{"compound": "reaction Ru(cymene)(tmm)* → Ru(CH2C(CH)CH2)(cymene)* + H* on Ru(0001) precovered with 7.5 O per nm²", "system": "1.59 nm² cell, cymene: p-cymene, tmm: trimethylenemethane", "method": "RPBE//rev-vdW-DF2", "remark": "any barrier to entering the layer is left out", "TS energy vs. gas-phase reactant [eV]": 1.17}
{"compound": "the reaction SiH3Cl* → SiH3* + Cl* on Ni/Si-terminated NiSi(111) precovered with 8.6 CO per nm²", "system": "1.16 nm² cell", "method": "rev-vdW-DF2", "remark": "this method missed its lab check on clean surfaces' barriers; the barrier may be too high, as the path starts above the reactants' lowest state; the surface itself rearranges; the layer rearranges into a higher form than its reference, and a lower one may exist", "TS energy vs. gas-phase reactant [eV]": 1.65}
{"compound": "CH4* → CH3* + H* on Si/Ti-terminated Ti5Si3(0001)", "method": "RPBE//rev-vdW-DF2", "remark": "the program warned about an electronic state", "TS energy vs. gas-phase reactant [eV]": 0.94}
{"compound": "the reaction Mo(C6H6)2* → Mo(C6H6)* + C6H6* on Mo(110) precovered with 9.1 CO per nm²", "system": "1.75 nm² cell", "method": "rev-vdW-DF2", "remark": "this method missed its lab check on clean surfaces' barriers; the barrier may be too high, as the path starts above the reactants' lowest state; the path may rise further; any barrier to entering the layer is left out; only an estimate, as no saddle converged", "TS energy vs. gas-phase reactant [eV]": -1.37}
{"compound": "reaction AlH3(N(CH3)3)* → AlH3* + N(CH3)3* on Al-terminated Al3Ti(110) precovered with 7.1 Br per nm²", "system": "in-plane cell area 1.4 nm²", "method": "RPBE//rev-vdW-DF2", "remark": "the surface itself rearranges; the layer rearranges into a lower form than its reference; the search may have missed a lower arrangement of the layer; may include a further rebuilding of the surface; only an estimate, as no saddle converged", "TS energy vs. gas-phase reactant [eV]": 1.44, "transition-state energy relative to that on the clean surface, both referenced to the gas phase [eV]": 1.61}
{"compound": "adsorbed HCHO → adsorbed HCO + adsorbed H on Rh(111) bearing 2.5 Me-amd ligands per nm²", "system": "1.57 nm² cell, Me-amd: N,N'-dimethylacetamidinate", "method": "RPBE//rev-vdW-DF2", "remark": "any barrier to entering the layer is left out", "TS energy vs. gas-phase reactant [eV]": -0.09}
{"compound": "the reaction HCOOH* → HCO* + OH* on Ir(211) precovered with 1.6 (EtCp) per nm²", "system": "1.82 nm² cell", "method": "r2SCAN+rVV10//rev-vdW-DF2", "remark": "the same calculation in rev-vdW-DF2 missed its lab check on clean surfaces' barriers; any barrier to entering the layer is left out", "TS energy vs. gas-phase reactant [eV]": -0.85}
{"compound": "dissociation of adsorbed SiH3CH3 into adsorbed CH3 and SiH3 on the Si-terminated (112) surface of tetragonal MoSi2 carrying 4.0 PF3 per nm²", "system": "in-plane cell area 1.24 nm²", "method": "optB88-vdW//rev-vdW-DF2", "remark": "the same calculation in rev-vdW-DF2 missed its lab check on clean surfaces' barriers; the layer has a lower arrangement that the search missed; counts from the reactant's rearranged layer; the top may be too high, as its layer is in a higher form than the reactant's; the search may have missed a lower arrangement of the layer; only an estimate, as no saddle converged", "TS energy vs. gas-phase reactant [eV]": 1.57}
{"compound": "reaction Si3H8* → SiH3SiH2SiH2* + H* on Si-terminated C54-TiSi2(111) precovered with 3.9 (Cp) per nm²", "system": "in-plane cell area 1.82 nm²", "method": "rev-vdW-DF2", "remark": "this method missed its lab check on clean surfaces' barriers; the layer has a lower arrangement that the search missed; the barrier may be too high, as the path starts above the reactants' lowest state; the barrier may be too low, as DFT didn't follow the whole path", "TS energy vs. gas-phase reactant [eV]": 1.25}
{"compound": "the reaction Ta(CH3)3Cl2* → Ta(CH3)2Cl2* + CH3* on Si-terminated TaSi2(10-12) precovered with 7.9 Cl per nm²", "system": "1.53 nm² cell", "method": "RPBE//rev-vdW-DF2", "remark": "the surface itself rearranges; counts from the reactant's rearranged layer; the top may be too high, as its layer is in a higher form than the reactant's; may include a further rebuilding of the surface; DFT didn't follow the whole path", "TS energy vs. gas-phase reactant [eV]": 1.75}
{"compound": "SiH3Cl* dissociation to SiH2Cl* + H* on the (111) face of Si-terminated CoSi2 carrying 6.3 CH2CHCH2 per nm²", "system": "in-plane cell area 1.12 nm²", "method": "RPBE//rev-vdW-DF2", "remark": "the barrier may be too high, as the path starts above the reactants' lowest state; the surface itself rearranges; the layer rearranges into a higher form than its reference, and a lower one may exist; the search may have missed a lower arrangement of the layer; a lower path may have been missed; DFT didn't follow the whole path", "TS energy vs. gas-phase reactant [eV]": 2.91}
{"compound": "H2* → 2 H* on Al/Rh-terminated RhAl(110) with 6.9 Cl atoms per nm² preadsorbed", "system": "in-plane cell area 1.01 nm²", "method": "rev-vdW-DF2", "remark": "this method missed its lab check on clean surfaces' barriers; any barrier to entering the layer is left out", "TS energy vs. gas-phase reactant [eV]": -0.26}
{"compound": "reaction Ru(acac)2(CO)2* → Ru(acac)(CO)2* + acac* on Al/Ru-terminated RuAl(110)", "system": "acac: acetylacetonate", "method": "RPBE//rev-vdW-DF2", "remark": "DFT didn't follow the whole path", "TS energy vs. gas-phase reactant [eV]": 0.79}
{"compound": "reaction SiH3N(CH3)2* → N(CH3)2* + SiH3* on Ni-terminated δ-Ni2Si(100) (axes b < a < c) precovered with 3.8 N(CH3)2 per nm²", "system": "in-plane cell area 1.05 nm²", "method": "RPBE//rev-vdW-DF2", "remark": "the barrier may be too high, as the path starts above the reactants' lowest state; the layer rearranges into a higher form than its reference, and a lower one may exist", "TS energy vs. gas-phase reactant [eV]": 2.64, "transition-state energy relative to that on the clean surface, both referenced to the gas phase [eV]": 2.74}
{"compound": "splitting of chemisorbed SiCl3N(CH3)2 into adsorbed SiCl2N(CH3)2 and a chlorine adatom on Si-terminated Mo5Si3(110)", "method": "RPBE//rev-vdW-DF2", "remark": "the saddle is mainly another motion than the bond's breaking", "TS energy vs. gas-phase reactant [eV]": 1.19}
{"compound": "reaction Al(CH3CH(CH2)CH3)3* → Al(CH3CH(CH2)CH3)2* + CH3CH(CH2)CH3* on Al/Cu-terminated η2-CuAl(001) (axes b < c < a)", "method": "r2SCAN+rVV10//rev-vdW-DF2", "remark": "the same calculation in rev-vdW-DF2 missed its lab check", "TS energy vs. gas-phase reactant [eV]": -1.46}
{"compound": "reaction Cu(P(CH3)3)(acac)* → Cu(P(CH3)3)* + acac* on Al-terminated θ-CuAl2(001) precovered with 10.9 Al per nm²", "system": "1.83 nm² cell, acac: acetylacetonate", "method": "RPBE//rev-vdW-DF2", "remark": "the saddle has no imaginary mode on a rigid slab; an earlier saddle may be higher", "TS energy vs. gas-phase reactant [eV]": -0.97}
{"compound": "surface Co(CO)3(NO) splitting into Co(CO)2(NO) and CO, all adsorbed, on Al/Co-terminated CoAl(110) precovered with 2.2 CH3CH(CH2)CH3 per nm²", "system": "in-plane cell area 0.91 nm²", "method": "RPBE//rev-vdW-DF2", "remark": "any barrier to entering the layer is left out; the saddle is mainly another motion than the bond's breaking; the top lies below the separated reactants or products", "TS energy vs. gas-phase reactant [eV]": -0.77}
{"compound": "dissociation of adsorbed MoOCl4 into adsorbed MoOCl3 and Cl on the Mo-covered, Si-terminated Mo3Si(110) surface (17.7 Mo nm⁻²)", "system": "in-plane cell area 1.35 nm²", "method": "r2SCAN+rVV10//rev-vdW-DF2", "remark": "the same calculation in rev-vdW-DF2 missed its lab check on clean surfaces' barriers", "TS energy vs. gas-phase reactant [eV]": -8.37, "transition-state energy relative to that on the clean surface, both referenced to the gas phase [eV]": -4.76}
{"compound": "the reaction IrCl(CO)3* → Ir(CO)3* + Cl* on Si-terminated IrSi(011) (axes b < a < c) precovered with 7.6 I per nm²", "system": "1.57 nm² cell", "method": "RPBE//rev-vdW-DF2", "remark": "the saddle has no imaginary mode on a rigid slab; the layer rearranges into a higher form than its reference, and a lower one may exist", "TS energy vs. gas-phase reactant [eV]": 3.91}
{"compound": "reaction Al(CH3)2Cl* → Al(CH3)2* + Cl* on Al/Sc-terminated Al3Sc(111) precovered with 2.5 (MeCp) per nm²", "system": "in-plane cell area 2.03 nm²", "method": "RPBE//rev-vdW-DF2", "remark": "the surface itself rearranges; the layer rearranges into a higher form than its reference, and a lower one may exist; may include a further rebuilding of the surface", "TS energy vs. gas-phase reactant [eV]": 1.00}